Calculated properties

hybrid DFT (HSE06) predicts that InAlVF6 [P312] has a calculated band gap of 3.24 eV.